Simulation summary

formula  system  theory  remark  result
gas-phase reaction Ti(NHMe)(NMe2)3 → TiH(NMe2)3 + HN=CH2  -  r2SCAN-D4//PBE0-D3(BJ)  not checked against measurements  one-step enthalpy of the transition state relative to the reactants at 298 K 210.1 kJ/mol
the gas-phase reaction Sn(OtBu)4 + NH3 → Sn(NH2)(OtBu)3 + tBuOH  -  PBE0-D3(BJ)  not checked against measurements; the saddle lies below the separated products; the barrier from the reactants' complex may be much higher  ΔH^‡ at 298 K for one step, referenced to isolated reactants 23.3 kJ/mol; entropy change from separated reactants to the transition state of one step (298 K, 1 bar) -160 J/(mol K)
the gas-phase addition CrO2Cl2 + H2O → CrO(OH)2Cl2  -  PW6B95-D3(BJ)//ωB97X-D3(BJ)  not checked against measurements  enthalpy barrier at 298 K with respect to the free reactants on the singlet potential energy surface 131.7 kJ/mol
reaction of MoO2Cl2 with SiH4 to form MoO2(SiH3)Cl and HCl in the gas phase  -  ωB97M-V//ωB97X-D3(BJ)  not checked against measurements  enthalpy barrier at 298 K with respect to the free reactants on the singlet potential energy surface 166.3 kJ/mol
bimolecular gas-phase addition step Si2H6 + OsO4 → OsO2(SiH3O)2  -  ωB97M-V//ωB97X-D3(BJ)  not checked against measurements  enthalpy barrier at 298 K with respect to the free reactants on the singlet potential energy surface 67.8 kJ/mol
protonolysis reaction GeCl4(g) + HCOOH(g) → GeCl3OCHO(g) + HCl(g)  -  ωB97M-V//ωB97X-D3(BJ)  this method missed its lab check on activation energies  enthalpy barrier at 298 K with respect to the free reactants on the singlet potential energy surface 71.6 kJ/mol
gas-phase reaction Ti(MeCp)(OiPr)3 → Ti(MeCp)H(OiPr)2 + Me2CO  -  ωB97M-V//PBE0-D3(BJ)  not checked against measurements  one-step enthalpy of the transition state relative to the reactants at 298 K 201.3 kJ/mol; Gibbs activation energy of the one-step reaction at 298 K and 1 bar 205 kJ/mol; Gibbs activation energy of the one-step reaction at 500 K and 1 bar 206 kJ/mol; Gibbs activation energy of the one-step reaction at 700 K and 1 bar 206 kJ/mol
gas-phase reaction SiCl3(NiPr2) → SiHCl3 + iPrN=CMe2  -  ωB97M(2)//PBE0-D3(BJ)  not checked against measurements  one-step enthalpy of the transition state relative to the reactants at 298 K 277.8 kJ/mol
gas-phase reaction Ti(OMe)4 + H2S → Ti(OMe)3(SH) + MeOH  -  ωB97M(2)//PBE0-D3(BJ)  not checked against measurements; the saddle lies below the separated products; the barrier from the reactants' complex may be much higher  ΔH^‡ at 298 K for one step, referenced to isolated reactants 27.0 kJ/mol
gas-phase reaction Ti(N(CH3)2)4 → Ti(CH3NCH2)(N(CH3)2)2 + HN(CH3)2  -  r2SCAN-D4//PBE0-D3(BJ)  the same calculation in ωB97M-V missed its lab check on main-group barriers; the saddle lies below the separated products  Eyring activation enthalpy at 298 K (single step) 139.3 kJ/mol
gas-phase reaction Ti(OMe)3(OEt) → TiH(OMe)3 + MeCHO  -  CCSD(T)//PBE0-D3(BJ)  not checked against measurements; the saddle lies below the separated products  one-step enthalpy of the transition state relative to the reactants at 298 K 204.4 kJ/mol
the gas-phase reaction B(NEtMe)3 + NH3 → B(NH2)(NEtMe)2 + HNEtMe  -  ωB97M(2)//PBE0-D3(BJ)  not checked against measurements; the barrier from the reactants' complex may be much higher  ΔH^‡ at 298 K for one step, referenced to isolated reactants 121.0 kJ/mol
gas-phase reaction CH3N(CH3)CHO → HN(CH3)2 + CO  -  PBE0-D3(BJ)  the same calculation in ωB97M-V missed its lab check on main-group barriers  Eyring activation enthalpy at 298 K (single step) 339.1 kJ/mol; entropy of activation at 298 K and 1 bar for a single step 13 J/(mol K)
Al(CH3)2Cl + CH3 → Al(CH3)2 + CH3Cl (abstraction, gas phase)  -  ωB97M-V//ωB97X-D3(BJ)  this method missed its lab check on activation energies; the saddle lies below the separated products  activation enthalpy at 298 K relative to the separated reactants on the doublet surface 159.3 kJ/mol
gas-phase reaction cyclo[C(CH3)(SiI3)CHCHCHCH] → cyclo[C(CH2)CHCHCHCH] + SiHI3  -  ωB97M-V//PBE0-D3(BJ)  this method missed its lab check on main-group barriers  Eyring activation enthalpy at 298 K (single step) 328.4 kJ/mol
gas-phase oxidative addition Ru(tmm)(CO)2 + SiH2Cl2 → Ru(SiH2Cl)(tmm)Cl(CO)2  tmm: trimethylenemethane  ωB97M-V//ωB97X-D3(BJ)  this method missed its lab check on activation energies  enthalpy barrier at 298 K with respect to the free reactants on the singlet potential energy surface -19.1 kJ/mol
gas-phase reaction TiCp2Me2 + NH3 → TiCpMe2(NH2) + CpH  -  CCSD(T)//PBE0-D3(BJ)  not checked against measurements; the barrier from the reactants' complex may be much higher  ΔH^‡ at 298 K for one step, referenced to isolated reactants 153.5 kJ/mol
gas-phase reaction Zr(CH3O)(MeCp)2(CH3) → Zr(HCHO)(MeCp)2 + CH4  -  optB88-vdW//PBE0-D3(BJ)  the same calculation in ωB97M-V missed its lab check on main-group barriers  Eyring activation enthalpy at 298 K (single step) 123.9 kJ/mol
gas-phase abstraction pathway from SiH3I + H to SiH3 + HI  -  ωB97M-V//ωB97X-D3(BJ)  this method missed its lab check on activation energies  activation enthalpy at 298 K relative to the separated reactants on the doublet surface 28.6 kJ/mol
protonolysis reaction SiH2Cl2(g) + N2H4(g) → SiHCl2NHNH2(g) + H2(g)  -  PW6B95-D3(BJ)//ωB97X-D3(BJ)  the same calculation in ωB97M-V missed its lab check on activation energies  enthalpy barrier at 298 K with respect to the free reactants on the singlet potential energy surface 124.6 kJ/mol
gas-phase reaction GeH4 + H2O → GeH3(OH) + H2  -  ωB97M(2)//PBE0-D3(BJ)  not checked against measurements; the barrier from the reactants' complex may be much higher  ΔH^‡ at 298 K for one step, referenced to isolated reactants 201.7 kJ/mol
gas-phase reaction SeH(NHtBu) → Se + tBuNH2  -  PBE0-D3(BJ)  not checked against measurements; the products need a change of spin  one-step enthalpy of the transition state relative to the reactants at 298 K 137.0 kJ/mol; ΔS‡ (298 K, 1 bar), one step -1 J/(mol K)
gas-phase reaction GaH3 → GaH + H2  -  ωB97M(2)//PBE0-D3(BJ)  not checked against measurements  one-step enthalpy of the transition state relative to the reactants at 298 K 248.2 kJ/mol
gas-phase reaction MoOCl4 + HF → MoOFCl3 + HCl  -  r2SCAN-D4//PBE0-D3(BJ)  not checked against measurements; the barrier from the reactants' complex may be much higher  ΔH^‡ at 298 K for one step, referenced to isolated reactants 11.6 kJ/mol
the gas-phase reaction Si(NMe2)4 + NH3 → Si(NH2)(NMe2)3 + HNMe2  -  CCSD(T)//PBE0-D3(BJ)  not checked against measurements; the barrier from the reactants' complex may be much higher  ΔH^‡ at 298 K for one step, referenced to isolated reactants 152.9 kJ/mol
gas-phase reaction Si(NHtBu)4 → Si(NH2)(NHtBu)3 + Me2C=CH2  -  r2SCAN-D4//PBE0-D3(BJ)  not checked against measurements  one-step enthalpy of the transition state relative to the reactants at 298 K 267.7 kJ/mol
gas-phase reaction InMe2(tBu) → InHMe2 + Me2C=CH2  -  ωB97M-V//PBE0-D3(BJ) in PySCF  not checked against measurements  one-step enthalpy of the transition state relative to the reactants at 298 K 155.2 kJ/mol
the gas-phase reaction TiBr4 + NH3 → TiBr3(NH2) + HBr  -  r2SCAN-D4//PBE0-D3(BJ)  not checked against measurements; the saddle lies below the separated products; the barrier from the reactants' complex may be much higher  ΔH^‡ at 298 K for one step, referenced to isolated reactants 65.1 kJ/mol
gas-phase reaction SiI3OCH3 → SiIOCH3 + I2  -  RPBE//PBE0-D3(BJ)  the same calculation in ωB97M-V missed its lab check on main-group barriers  Eyring activation enthalpy at 298 K (single step) 242.8 kJ/mol
gas-phase reaction CoCp2 + H2 → CoCpH + CpH  -  CCSD(T)//PBE0-D3(BJ)  not checked against measurements; the saddle lies below the separated products; a ground state's spin is unsure; a large T1 diagnostic; the products need a change of spin; oxidative addition wasn't searched  ΔH^‡ at 298 K for one step, referenced to isolated reactants 159.4 kJ/mol
exchange reaction SiH2Cl2(g) + AlCl3(g) → SiHCl3(g) + AlHCl2(g)  -  PW6B95-D3(BJ)//ωB97X-D3(BJ)  not checked against measurements  enthalpy barrier at 298 K with respect to the free reactants on the singlet potential energy surface 55.7 kJ/mol
gas-phase reaction AlCl2(NiPr2) → AlHCl2 + iPrN=CMe2  -  ωB97M-V//PBE0-D3(BJ)  not checked against measurements; the saddle lies below the separated products  one-step enthalpy of the transition state relative to the reactants at 298 K 123.8 kJ/mol; Gibbs activation energy of the one-step reaction at 298 K and 1 bar 126 kJ/mol; Gibbs activation energy of the one-step reaction at 500 K and 1 bar 126 kJ/mol; Gibbs activation energy of the one-step reaction at 700 K and 1 bar 126 kJ/mol